Crystal & Symmetry & System & Theory & Remark & Result \\
\hline
reaction HfCl$_{4}$(g) + SiHCl$_{3}$(g) → Hf(SiCl$_{3}$)Cl$_{3}$(g) + HCl(g) & - & - & PBE0-D3(BJ)//ωB97X-D3(BJ) & not checked against measurements & Δ$_{r}$H(298 K) 184.3 kJ/mol \\
gas-phase ion-pair formation e⁻ + BH2Me → BH2⁺ + CH3⁻ + e⁻ & - & - & B2GP-PLYP-D3(BJ)//ωB97X-D3(BJ) & not checked against measurements & thermochemical threshold at 0 K 12.65 eV \\
reaction Ni(CH2CHCH2)(Cp)* → Ni(CH2CHCH)(Cp)* + H* on Si-terminated NiSi2(111) & - & - & rev-vdW-DF2 & this method missed its lab check & forward activation barrier from the adsorbed reactant 1.29 eV; energy of the activated complex relative to the reactant in the gas phase -0.43 eV \\
gas-phase dissociative ionization e⁻ + PhEt → C8H9⁺ (SMILES C[CH]c1ccccc1) + H + 2 e⁻ & - & parent molecule: ethylbenzene & ωB97M-V//ωB97X-D3(BJ) & - & thermochemical threshold at 0 K 10.43 eV \\
[Cu(HO$_{2}$)$_{2}$(H$_{2}$O)$_{3}$] in water & - & square pyramidal, doublet, ligand bound by 2 O, protonated at O ×2; ligand, in any protonation state: peroxide & B3LYP-D4/C-PCM with no outer waters & - & bond distance d(O–H) for the H with the most positive atomic charge 0.971 Å; E$_{ZPE}$ 280.5 kJ/mol; ligancy of Cu 5 \\
reaction SiH2Cl2* → SiH2Cl* + Cl* on Ni/Si-terminated NiSi(111) precovered with 1.9 acac per nm² & - & 1.54 nm² cell, acac: acetylacetonate & harmonic transition-state theory on RPBE//rev-vdW-DF2 & the reactant is unbound in this method, so this means little & decadic logarithm of the forward rate coefficient in s⁻¹ at 200 °C 10.3; decadic logarithm of the forward rate coefficient in s⁻¹ at 300 °C 10.6; decadic logarithm of the forward rate coefficient in s⁻¹ at 400 °C 10.8 \\
c-HfO$_{2}$ (100) slab in vacuum (Fm-3m, 5 cation layers) & - & no adsorbates, symmetry imposed & HSE06 on r2SCAN+rVV10 geometries & not checked against measurements; keeps its phase only while its symmetry is held & surface energy γ (mean of both faces) 1.76 J m⁻²; ΔE vs. bulk monoclinic (P21/c) 796.8 meV per cation; vacuum-level difference ΔE$_{vac}$ between the two sides (absolute value) 0.00 eV \\
pair of neutral Zr and Os atoms in vacuum & - & lowest state found, φ defined by V(r) = (Z_1Z_2e²/4πε_0r)φ(r) & scalar-relativistic r2SCAN & not checked against measurements & screening function Φ(R = 0.8 Å) 0.0114; screening function Φ(R = 0.9 Å) 0.00765; screening function Φ(R = 1 Å) 0.00507 \\
short-circuited TaN(111)/ZrO$_{2}$(001)/TaN(111) capacitor with a polar Pca2_1 film and N-terminated electrodes & - & 8 cation planes thick, rock-salt TaN strained to fit the film, abrupt single-domain model, polarization counted from cubic fluorite, polarity named as it started & r2SCAN+rVV10 & not checked against measurements & bulk value of the average out-of-plane cation–anion polar shift 0.29 Å \\
ABC-type thermal ALD of Ir on Ir(111) (A = IrCp(CO)2, B = O$_{2}$, C = H$_{2}$) & - & doses: 10 Pa for 2 s then 100 Pa for 10 s then 100 Pa for 10 s, with 5 s purges & a mean-field microkinetic model on rev-vdW-DF2 (worse than guessing on published processes) & this model missed its lab check; the precursor already loosens a ligand as it lands; the model has no sink for the precursor's carbon, so any that stays limits growth; no sign that the precursor is stable; rests on which adsorbates are assumed to crowd each other; the precursor may go on decomposing, so the real window may end far lower; the film may be impure; near this end, the outcome rests on a by-product's vapour pressure, which is very unsure; near this end, etching may be this functional's error & ALD window upper limit (scan range 50–400 °C) 375 °C \\
SiOCH, modeled as methylated amorphous SiO$_{2}$ with 2.8 Si-CH$_{3}$ and 1.4 OH per nm² & - & reaction O-H* + PH2(tBu) → O-PH2* + isobutane (PH2(tBu) = (tert-butyl)phosphine), in-plane cell area 1.45 nm² & rev-vdW-DF2//r2SCAN+rVV10 & not checked against measurements; one patch of a glass that a learned potential made; the slab may have a lower form & ΔE$_{rxn}$ (separated reactants → separated products) -0.30 eV \\
gas-phase dissociation SnMe3(SMe) → SnMe2(SMe) + CH3 & - & - & PBE0-D3(BJ)//ωB97X-D3(BJ) & not checked against measurements & dissociation energy at 0 K 2.78 eV \\
silver cluster containing 5 atoms, supported on copper(111) & - & lowest-lying isomer found, unreacted with the support & r2SCAN+rVV10 & this method missed its lab check & energy released per atom when isolated adatoms aggregate into the cluster (positive if exothermic) 0.18 eV; E_(N−1) + E$_{1}$ − E$_{N}$ (adsorbed clusters and isolated adatom) 0.35 eV; E/atom above the bulk metal 0.26 eV; E$_{b}$ = (E$_{slab}$ + n E$_{atom}$ − E$_{cluster}$/slab)/n 2.91 eV; E_3 + E_2 − E$_{N}$ (adsorbed clusters, N the total number of atoms) 0.52 eV \\
self-trapped holes (a peroxide at charge +2) in amorphous InGaZnO4 & - & on atoms within a few Å of an O site at the top of the valence band, originally bonded to Ga at 1.87 Å, Zn at 1.94 Å, Zn at 2.07 Å & DD-PBE0 & a learned potential made the glass; not checked against measurements, and a related check on crystals missed; a single hole may be bound too weakly; one site in one model & effective correlation energy U_eff -1.26 eV \\
gas-phase reaction BiMe2(NEt2) → BiMe2 + NEt2 & - & - & ωB97M(2)//PBE0-D3(BJ) & not checked against measurements & reaction enthalpy for bond cleavage at 298 K 182.7 kJ/mol \\
gas-phase reaction cyclo[CH(CH3)CH2CH2CH2CH2] → cyclo[CH2CH2CH2CH2CH] + CH3 & - & - & r2SCAN+rVV10//PBE0-D3(BJ) & - & Δ$_{r}$H(298 K) 321.2 kJ/mol \\
amorphous InGa$_{3}$Zn$_{2}$O$_{8}$ with an amorphous HfO$_{2}$ overlayer & - & Zn atom (bonded to 4 O at 1.90 to 2.02 Å; 6.2 Å into the amorphous InGa3Zn2O8 from the interface) in a stack & PBEsol ΔSCF on HSE06 geometries & atoms' shifts narrowly missed their lab check; one small model of the interface & core-level shift (CLS) of Zn 2p from its mean binding energy at interior sites of the amorphous InGa$_{3}$Zn$_{2}$O$_{8}$ -0.39 eV; initial-state shift ΔE$_{B}$ of the Zn 2p level relative to its mean in the interior of the amorphous InGa$_{3}$Zn$_{2}$O$_{8}$ -0.35 eV; core-hole screening contribution to the Zn 2p shift with respect to the average line in the interior of the amorphous InGa$_{3}$Zn$_{2}$O$_{8}$ -0.04 eV \\
Pt(111) + 3.7 O nm⁻² (terrace) & - & etch step *PtO + *O → PtO2(g) (the Pt is an adatom, and takes O from the terrace), 1.07 nm² slab cell & RPBE//r2SCAN+rVV10 & not checked against measurements; a structure isn't fully relaxed & reaction energy to the adsorbed product in its most stable configuration found -1.06 eV \\
a-In-Zn-O (cation ratio In:Zn = 5:1) & - & In atom (bonded to 5 O; 3.94 Å from the defect) at interstitial H (charge +1; as a hydroxyl; nearest metals In at 2.4 Å, In at 2.5 Å, In at 2.6 Å, In at 2.8 Å and In at 3.3 Å) & r2SCAN & such values missed their lab check, which had only other elements; a learned potential made the glass & QCC C_Q for In-115 84 MHz; EFG tensor asymmetry 0.42 \\
Si(100)-(2×1):H with one H per dimer Si atom & - & recoil ejection of SiH from the surface, T = 0 K, supercell area 1.18 nm², outward normal recoil of the whole SiH species, with its Si atom 1.39 Å deeper than the topmost atom and 3 Si–Si bonds to the surface & RPBE on r2SCAN geometries & the same calculation in r2SCAN missed its lab check on differences between elements' cohesive energies & energy cost of removing a neutral SiH group with both fragment and surface held rigid 6.42 eV \\
alpha-aluminum oxide & - & pair made of O-site C and O-site N, charge +1, spin 1, about C1 symmetry, nucleus: O with 4 Al at 1.84 to 2.00 Å, 2.74 Å from the atom with the most spin & HSE06 & the ground state is unsure & isotropic ¹⁷O HFCC -9.12 MHz; ¹⁷O dipolar hyperfine coupling T (A∥ = a$_{iso}$ + 2T) -2.93 MHz; ¹⁷O NQCC 2.41 MHz; asymmetry parameter of the electric-field-gradient (EFG) tensor 0.30; atomic spin population (Voronoi partitioning) 0.033 electrons; PAW-sphere s spin population of the atom 0.002 electrons \\
splitting of surface-bound SiOC(CH$_{3}$)(CHC(CH$_{3}$)(O)) into surface-bound acac and one Si adatom on the (10-15) face of Ru & - & acac: acetylacetonate & optB88-vdW//rev-vdW-DF2 & the same calculation in rev-vdW-DF2 missed its lab check & forward activation barrier from the adsorbed reactant 0.59 eV \\
pair of neutral He and Ti atoms in vacuum & - & lowest electronic state found, relative to the separated-atom limit & scalar-relativistic PBE0 & not checked against measurements & V(r = 2 Å) 0.276 eV; V(r = 2.2 Å) 0.217 eV; V(r = 2.4 Å) 0.187 eV \\
nickel monoaluminide (NiAl) & Pm-3m & freestanding (110) thin film (t = 1.82 nm), 9-atomic-layer slab, ordered F adsorption on the top side at a coverage of 8.6 × 10¹⁴ atoms/cm², conduction along [001] at 300 K & r2SCAN & not checked against measurements & ballistic-limit G/W (chemical potential shift Δμ = -0.2 eV) 19.3 G₀/nm; ballistic-limit G/W (chemical potential shift Δμ = -0.1 eV) 20.6 G₀/nm; ballistic-limit G/W (chemical potential shift Δμ = +0.1 eV) 20.7 G₀/nm; ballistic-limit G/W (chemical potential shift Δμ = +0.2 eV) 20.0 G₀/nm \\